DFT results

Mo1 S2, neutral vacancy on the Mo sublattice in a sheet, 36-site supercell
functional: r2SCAN
conduction band minimum below the vacuum level: 5.6 eV

rhombohedral Cd1 Hg1 S1 Se1 (No. 160), (11-20)-oriented surface, 8.6 Å slab
functional: PBE+D3
conduction band minimum below the vacuum level: 4.6 eV

delta-GaSe (P63mc), sheet, 2 layers
functional: LDA
conduction band minimum below the vacuum level: 4.2 eV
experiment: GaSe (phase not stated): electron affinity = 3.35 eV

CdZnO2 (Cm), (010) surface, 8.5 Å film
functional: PBEsol
conduction band minimum below the vacuum level: 5.1 eV

Bi1 Cd1 Cl1 O2, neutral vacancy on the Cd sublattice in a sheet, 20-site supercell
functional: PBE0@PBE
conduction band minimum below the vacuum level: 5.4 eV

orthorhombic O1 Rb1 (No. 71), (100)-oriented surface, 12.5 Å slab
functional: HSE06@PBE
conduction band minimum below the vacuum level: 0.9 eV

trigonal Mo1 S1 Se1 (No. 164), two-dimensional (2D) nanosheet, number of layers: 2
functional: PBE
conduction band minimum below the vacuum level: 3.7 eV

trigonal Al1 In1 P1 Sb1 (No. 156), (11-20)-oriented surface, 6.4 Å slab
functional: PBE
conduction band minimum below the vacuum level: 4.6 eV